DFT results

Formula, Space group, System, Functional, Remark, Formation energy [eV]
Mo3TaS5Te3, #6, "neutral S vacancy (site 4 of 5), 24-atom cell, μ_i = μ_i(pure element)", PBE+D3(BJ), -, 3.06
Zr8C3N5, #1, "neutral C antisite on the N site (site 5 of 5), 32-atom cell, μ_i = μ_i(pure element)", r²SCAN, doubtful: it includes the strain energy of another functional's geometry, 1.92
Sn2ZrS4Se2, #156, "neutral S antisite on the Se site (next to 3 Sn), 36-atom cell, μ_i = μ_i(pure element)", PET-OMat-S+D3(BJ) (machine-learned potential), -, -0.33
SnSi7, #25, "neutral Sn vacancy, Si-rich limit, 32-atom supercell", AM05, doubtful: it includes the strain energy of another functional's geometry, 3.19
AlGa5N6, #157, "neutral N vacancy (site 1 of 3), 36-atom cell, μ_i = μ_i(pure element)", MACE-MPA-0 (machine-learned potential), -, 3.51
AlInCdO4, #160, "neutral In antisite on the Al site, 28-atom cell, μ_i = μ_i(pure element)", GGA-PBEsol, -, 3.73
ZnMg3O4, #65, "neutral O vacancy (next to 4 Mg and 2 Zn), 32-atom cell, μ_i = μ_i(pure element)", SevenNet-l3i5 (machine-learned potential), -, 5.53
orthorhombic InS, #58, "neutral In vacancy, In-rich limit, 32-atom supercell", PET-MAD-S 1.6 (machine-learned potential), doubtful: it relaxed to a cell whose proportions differ from the given one's by over 8%, 3.27